Crystal & Symmetry & System & Functional & Remark & Result \\
\hline
HfTi7Si8 & Pm & neutral Si vacancy (site 3 of 8), 32-atom cell & GGA-PBE & - & density of states within about 0.4 eV of the Fermi level 0.540 states/eV per atom \\
trigonal PtSTe & P-3m1 & Bi-on-Te substitution, substitution level 1/8 & r²SCAN+D3(BJ)-ATM & - & density of states within about 0.4 eV of the Fermi level 0.404 states/eV per atom \\
cubic intermetallic Li2CdSn & Fm-3m & - & GGA-PBE & doubtful & density of states within about 0.4 eV of the Fermi level 0.261 states/eV per atom \\
rhombohedral GaAlPSb & R3m & - & GGA-PBEsol & - & density of states within about 0.4 eV of the Fermi level 0.053 states/eV per atom \\
rhombohedral TaNbCN & R3m & neutral N vacancy, 28-atom supercell & LDA & - & density of states within about 0.4 eV of the Fermi level 0.321 states/eV per atom \\
tetragonal Si5C & I-4m2 & - & GFN1-xTB (tight binding) & - & density of states within about 0.4 eV of the Fermi level 0.123 states/eV per atom \\
trigonal MoP (molybdenum phosphide) & P3m1 & Te-on-P substitution, (0001)-oriented, in-plane biaxial strain of -0.8%, 1 of 18 sites doped & rSCAN & - & density of states within about 0.4 eV of the Fermi level 0.357 states/eV per atom \\
rhombohedral ordered InP0.5Sb0.5 & R3m & - & GGA-PBE & - & density of states within about 0.4 eV of the Fermi level 0.054 states/eV per atom \\
rock-salt tin monophosphide & - & neutral P vacancy, 32-atom supercell & GGA-PBE & doubtful & density of states within about 0.4 eV of the Fermi level 0.391 states/eV per atom \\
B20 nickel monosilicide & - & neutral H at an interstitial site, 32-atom supercell & GGA-PBE & - & density of states within about 0.4 eV of the Fermi level 0.369 states/eV per atom \\
tetragonal intermetallic Mo2Pt3Au3 & P4mm & - & r²SCAN & - & density of states within about 0.4 eV of the Fermi level 1.479 states/eV per atom \\
hexagonal intermetallic Li5Mg & P-62m & - & r²SCAN & - & density of states within about 0.4 eV of the Fermi level 0.410 states/eV per atom \\
rock-salt hafnium carbide & Fm-3m & neutral C vacancy, 32-atom supercell & GGA-PBE & - & density of states within about 0.4 eV of the Fermi level 0.189 states/eV per atom \\
1T-niobium diselenide & P-3m1 & Bi-on-Nb substitution, with 25% bismuth & LDA & - & density of states within about 0.4 eV of the Fermi level 0.428 states/eV per atom \\
hexagonal thorium iridium boride ThIr3B2 & P6/mmm & Ru-on-Ir substitution, substitution level 1/18 & GGA-PBEsol & - & density of states within about 0.4 eV of the Fermi level 0.403 states/eV per atom \\
Zr3C2N & P-31m & - & PBE+rVV10L & - & density of states within about 0.4 eV of the Fermi level 0.333 states/eV per atom \\
tetragonal NiCo2S4 (nickel cobalt sulfide) & I4_1/amd & Au-on-Ni substitution, substitution level 1/4 & r²SCAN & - & density of states within about 0.4 eV of the Fermi level 0.482 states/eV per atom \\
Li2AuGe & F-43m & neutral Au-on-Li antisite (next to 4 Ge and 4 Li), 32-atom cell & r²SCAN & - & density of states within about 0.4 eV of the Fermi level 0.225 states/eV per atom \\
tetragonal YB2C2 & P4/mbm & - & LAK & - & density of states within about 0.4 eV of the Fermi level 0.167 states/eV per atom \\
hexagonal gadolinium cobalt boride GdCo3B2 & P6/mmm & - & LDA & - & density of states within about 0.4 eV of the Fermi level 0.545 states/eV per atom; spin polarisation near the Fermi level 2.87 %; largest spin moment on one atom 6.885 μB \\
hexagonal intermetallic YGa2 & P6/mmm & neutral Y vacancy, 24-atom supercell & GGA-PBE & - & density of states within about 0.4 eV of the Fermi level 0.504 states/eV per atom \\
hexagonal titanium molybdenum nitride TiMoN2 & P-6 & W-on-Mo substitution (site 1 of 3), substitution level 1/9 & GGA-PBEsol & - & density of states within about 0.4 eV of the Fermi level 0.287 states/eV per atom \\
orthorhombic TaNbAsP & Imm2 & Ti-on-Nb substitution, with 20% titanium & optB88-vdW & - & density of states within about 0.4 eV of the Fermi level 0.302 states/eV per atom \\
hexagonal TiN (titanium nitride) & P6_3/mmc & C-on-N substitution, substitution level 1/18 & GGA-PBEsol & - & density of states within about 0.4 eV of the Fermi level 0.356 states/eV per atom \\
rhombohedral ordered Si0.5Ge0.25Sn0.25 & R3m & - & GGA-PBE & - & density of states within about 0.4 eV of the Fermi level 0.089 states/eV per atom \\
TaMoS2Se2 & P-6m2 & Cl substituting for S, 1 in 8 & LDA & - & density of states within about 0.4 eV of the Fermi level 0.294 states/eV per atom \\
trigonal WVS2Se2 & P3m1 & Nb-on-W substitution, substitution level 1/4 & optB88-vdW & - & density of states within about 0.4 eV of the Fermi level 0.437 states/eV per atom; spin polarisation near the Fermi level -16.95 %; net spin moment of the cell 3.105 μB; largest spin moment on one atom 0.737 μB \\
hexagonal NbWSe2Te2 & P-6m2 & - & vdW-DF-C09 & doubtful & density of states within about 0.4 eV of the Fermi level 0.478 states/eV per atom \\
orthorhombic magnesium copper antimonide Mg6CuSb & Amm2 & In-on-Mg substitution (next to 10 Mg and 2 Sb), with 2.08% indium & r²SCAN & - & density of states within about 0.4 eV of the Fermi level 0.328 states/eV per atom \\
tetragonal platinum palladium nickel silicide PtPd2NiSi2 & P-4m2 & - & BLYP & - & density of states within about 0.4 eV of the Fermi level 0.421 states/eV per atom \\
orthorhombic titanium niobium boride TiNbB4 & Immm & - & GGA-PBE & - & density of states within about 0.4 eV of the Fermi level 0.255 states/eV per atom \\
TaNbC2 & R-3m & neutral Ta-on-Nb antisite, 28-atom cell & GGA-PBE & - & density of states within about 0.4 eV of the Fermi level 0.337 states/eV per atom \\